Calculations on a Zn atom (bonded to 4 O; 3.73 Å from the defect) at an O vacancy (charge +2; the missing O was bonded to 2 In and 1 Ga; nearest metals In at 2.2 Å, Ga at 2.3 Å, In at 2.4 Å, In at 3.3 Å and Ga at 3.6 Å) in a-InGaZnO4 (low density, 5.53 g/cc) with r²SCAN (remark: such values missed their lab check; a learned potential made the glass) yield a nuclear quadrupole coupling constant C_Q of ⁶⁷Zn of 22.0 MHz and a η (EFG) of 0.65.
Calculations on Cl migration by the interstitial mechanism in TiN [Fm-3m] (at rest Cl takes a site of N and pushes that atom out) with r2SCAN + harmonic transition-state theory (remark: not checked against measurements; the small cell strains the interstitial, raising its energy; the small cell strains the saddle, raising its energy; most of the impurity would be trapped at vacancies, so a measured diffusivity would be lower) yield a log10 of the diffusion coefficient in m²/s at 100 °C of -44.6, a log10 of the diffusion coefficient in m²/s at 400 °C of -28.1, a log10 of the diffusion coefficient in m²/s at 800 °C of -20.5, an activation energy for diffusion from the Arrhenius slope at 400 °C of 2.74 eV and a base-10 logarithm of the Arrhenius prefactor for diffusion in m²/s at 400 °C of -7.6.